Simulation summary

| formula | system | theory | remark | result |
|---|---|---|---|---|
| antipolar Pbca ZrO₂ (100) slab in vacuum (6 cation layers) | indexed on a 10.1 × 5.3 × 5.1 Å cell, with 1 × (O replaced by NH) on each face per 27 Å² cell | one-shot HSE06 on r2SCAN+rVV10 orbitals and geometries | not checked against measurements; the bare film is only metastable | substitution energy relative to the clean slab, per O replaced by NH, with NH₃ as reactant and H₂O as by-product (negative if exothermic) 1.196 eV |
| a free-standing (112) film of 8 cation layers cut from tetragonal (P42/nmc) HfO2 | indexed on a 3.6 × 3.6 × 5.2 Å cell, with 3 × (O replaced by NH) on each face per 36 Å² cell | HSE06 on r2SCAN+rVV10 geometries | not checked against measurements; the bare film is only metastable | substitution energy relative to the clean slab, per O replaced by NH, with NH₃ as reactant and H₂O as by-product (negative if exothermic) 0.725 eV |
| freestanding (101)-oriented Hf₀.₅Zr₀.₅O₂ thin film 8 cation layers thick, cut from the ferroelectric orthorhombic Pca2_1 phase | polar axis c, Hf and Zr in alternate planes, with 1 × (NH2⁻ added on the positive face and H⁺ added on the negative face) per 37 Å² cell | HSE06 on r2SCAN+rVV10 geometries | not checked against measurements; the bare film is only metastable | reaction energy relative to the bare film per pair of charges added to the surfaces, with uptake of NH₃ (negative if favorable) -2.143 eV |